Calculated properties

rev-vdW-DF2 run on pristine AlN(10-10), ordered monolayer of C6H6O (R-OH → RO* + H*, R = phenyl, H* on a surface anion), coverage 4.32 molecules nm⁻², 2 per surface cell (remark: this kind of calculation missed its lab check; such tilts were far too large) finished: mean tilt of the tails from the surface normal = 38 degrees